With r2SCAN+rVV10 with HSE06 band edges, we obtain for PbI2 on HfSe3 (remark: this method failed a lab check: barrier for holes) a VBO (bottom layer − the top layer) of 1.11 eV. With r2SCAN+rVV10, we obtain for Fd-3m Y2Ti2O7(100) on I4/mmm Ca2ZnN2(001) an interface separation energy of 1.63 J/m², a minimum interfacial distance of 1.83 Å and an interface dipole potential step ΔV of 1.88 eV. With HSE06+SOC, we obtain for an Al0.0625Ga0.9375As0.5P0.5/Al0.1875Ga0.8125As0.75P0.25 heterostructure on In0.125Ga0.875P(110) a CBO (second layer − the first layer) of -0.140 eV, a VBO (first layer − the second layer) of -0.123 eV, a calculated bandgap of the first layer of 1.89 eV and a calculated bandgap of the second layer of 1.63 eV. With r2SCAN+rVV10, we obtain for a NiAl (110)/BaZrN2 (001) junction (remark: this method failed a lab check: work of separation) an interface separation energy of 1.38 J/m². With r2SCAN+rVV10 with HSE06 band edges, we obtain for P63mc CuI(10-10) on P63/mmc MoTe2(0001) a VBO (film − the substrate) of -0.139 eV and a CBO (film − the substrate) of 1.25 eV. Calculations on I4/mcm Zr2Si(001) on Cmcm Pd3S(110) with r2SCAN+rVV10 yield an interface separation energy of 4.36 J/m², a minimum interfacial distance of 2.52 Å and a contact potential difference of -0.719 eV. Calculations on a SrIn2O4 (100)/Si (111) junction, lattice match 2 with r2SCAN+rVV10 yield an interface separation energy of 3.05 J/m², a minimum interfacial distance of 1.63 Å and an interface dipole potential step ΔV of -0.906 eV. Calculations on a PtO2 (100)/tetragonal BaTiO3 (110) junction with r2SCAN+rVV10 yield an interface separation energy of 1.87 J/m², a minimum interfacial distance of 1.98 Å and an interface dipole potential step ΔV of 1.98 eV.